First-principles data

crystal  space group  theory  interband imaginary permittivity ε″ at 0.5 eV  interband imaginary permittivity ε″ at 0.75 eV  interband imaginary permittivity ε″ at 1 eV  interband imaginary permittivity ε″ at 1.25 eV  interband imaginary permittivity ε″ at 1.5 eV  interband imaginary permittivity ε″ at 2 eV
LuCdSn  I4/mmm  r²SCAN  28  28  29  29  20  21